Simulation summary

Crystal, Space group, Method, Remark, Formation energy [eV/atom]
Al2B4N5As, Cm, r²SCAN+rVV10, -, -0.84
zinc germanium nitride, "R3m, #160", revPBE+D3(BJ), doubtful: it includes the strain energy of another functional's geometry, -0.08